Simulation summary

| crystal | case | functional | force pulling the Mo back (at 160.73 fs) [eV/Å] | force pulling the Mo back (at 208.73 fs) [eV/Å] |
|---|---|---|---|---|
| bare Mo(211) | recoil ejection of Mo from the surface, kick along the outward normal to the Mo atom, which has 8 Mo-Mo bonds to the surface and is outermost, 0.97 nm² cell at 0 K, one trajectory after a recoil of 7.444 eV | r²SCAN molecular dynamics | 0.53 | 0.22 |